Simulation summary

Q: What does PBEsol give for ordered Mg₀.₅Zn₀.₅O in Cm?
A: The shortest distance from Zn to another atom is 1.965 Å.